Simulation summary

| compound | functional | remark | reaction threshold energy from thermochemistry at 0 K [eV] |
|---|---|---|---|
| Br-atom loss on electron ionization of gaseous SiFClBr (products: SiFCl⁺ + Br + 2 e⁻) | CCSD(T)//ωB97X-D3(BJ) | not checked against measurements | 12.09 |
| gas-phase ion-pair formation e⁻ + Mo(allyl) → Mo⁺ + allyl⁻ + e⁻ | ωB97M-V//ωB97X-D3(BJ) | not checked against measurements | 8.20 |